HSE06 gives Zn<sub>3</sub>SSe<sub>2</sub> (space group Cc, #9) a calculated minimum direct band gap of 2.587 eV.
r²SCAN predicts that a neutral V<sub>Ni</sub> center (next to 4 Fe and 8 Pt) in Ni<sub>3</sub>Pt<sub>4</sub>Fe<sub>2</sub> (space group C2/m, #12) (36-atom cell, from the pure elements) has a formation enthalpy of 1.0 eV.
PET-OMAD-S (machine-learned potential) predicts that Ca<sub>3</sub>La<sub>6</sub>B<sub>2</sub>CSn<sub>3</sub> (space group C2/m, #12) has a formation energy of -0.4 eV per atom.
r²SCAN predicts that SnGe<sub>4</sub> (space group I4<sub>1</sub>/a, #88) has a formation energy of 0.0 eV per atom.
PET-OMat-S (machine-learned potential) gives an Ag<sub>Pd</sub> center in Ni<sub>3</sub>PdPt (space group C2/m, #12) (1 in 6) a substitution energy E<sub>sub</sub> of 0.5 eV.
WC predicts that Pb3SSeTe (space group P2_1/m, No. 11) has a calculated minimum direct band gap of 1.010 eV.
MACE-MPA-0 (machine-learned potential) predicts that a Fe<sub>Co</sub> center in CoTaZrSi<sub>2</sub> (space group I-4m2, #119) (1 in 5) has a substitution energy E<sub>sub</sub> of 0.1 eV.
HSE06 predicts that the (100) surface of RhPt5 (space group Cmmm) (5.8 Å film) (remark: doubtful) has a DOS near E<sub>F</sub> (about ±0.2 eV) of 0.931 states/eV per atom.
r²SCAN gives a Cd<sub>Au</sub> center in AuSrSi (space group P-6m2, #187) (1 in 8) a DOS near E<sub>F</sub> (about ±0.4 eV) of 0.466 states/eV per atom.
SevenNet-0 (machine-learned potential) gives Ta<sub>3</sub>Hf (space group P4/mmm, #123) a mixing energy relative to Ta and Hf in the Im-3m structure of 73.72 meV atom⁻¹.
PBEsol predicts that Cr substituting for Zr in cubic BaZrO3 (space group Pm-3m) (1 in 8) has a M<sub>tot</sub> per cell of 2 μ_B and a largest local magnetic moment (spin contribution) of 1.746 μ_B.
PET-MAD-S 1.6 (machine-learned potential) predicts that the (001) face of AlNaSe<sub>2</sub> (space group C2/m, #12) (16.9 Å film) has an E<sub>surf</sub> of 0.5 J m-2.
PBEsol gives Cs2K2ZnSb2 (space group R-3m, No. 166) a m<sub>e</sub>* of 0.25 m0.
AK13 gives a Li<sub>Sn</sub> center in SnPbMgSe<sub>3</sub> (space group P3m1, #156) (1 in 4) a calculated maximum gap around the Fermi energy of 1.130 eV and a calculated ε(lowest unoccupied) − ε(highest occupied) of 0.000 eV.
HSE06 predicts that an Al<sub>Zn</sub> center in ZnCuNiSr (space group R3m, #160) (1 in 8) (remark: doubtful: it includes the strain energy of another functional's geometry) has a substitution energy E<sub>sub</sub> of -0.6 eV.
LDA predicts that a free-standing 2D crystal of CaHI has a conduction band minimum below the vacuum level of 2.9 eV.
HSE06 predicts that the (110) face of Ag<sub>8</sub>Au (space group I4/mmm, #139) (6.1 Å film) (remark: doubtful: the k-mesh, or the interpolation on it, may be too coarse) has a DOS near E<sub>F</sub> (about ±0.2 eV) of 0.292 states/eV per atom.
HSE06 predicts that AlAg<sub>2</sub>Te<sub>3</sub> (space group Cc, #9) has a calculated VBM–CBM gap of 0.0 eV.
LDA predicts that a neutral Ga vacancy (site 3 of 4) in Ga4Al4P7As (space group P1) (32-atom cell, from the pure elements) (remark: doubtful: it includes the strain energy of another functional's geometry) has a formation enthalpy of 4.5 eV.
r²SCAN gives a neutral C<sub>i</sub> center in AlRu<sub>6</sub>Ti<sub>5</sub> (space group Immm, #71) (24-atom cell, from the pure elements) a formation enthalpy of 1.9 eV.
r²SCAN predicts that the (010) face of NiZrGe (space group Pnma, #62) (7.7 Å film) has an E<sub>surf</sub> of 2.2 J m-2.
optB88-vdW gives a neutral V<sub>Pt</sub> center (site 4 of 5) in Pt<sub>14</sub>HfMg (space group P4/mmm, #123) (32-atom cell, from the pure elements) (remark: doubtful: it includes the strain energy of another functional's geometry) a formation enthalpy of 1.1 eV.
WC gives a P<sub>Mg</sub> center in wurtzite MgTe (1 in 24) (remark: doubtful: it includes the strain energy of another functional's geometry) a substitution energy E<sub>sub</sub> of 3.9 eV.
r²SCAN gives the (100) face of SnNi<sub>6</sub>Se<sub>2</sub> (space group I4mm, #107) (7.3 Å film) a DOS near E<sub>F</sub> (about ±0.2 eV) of 0.767 states/eV per atom.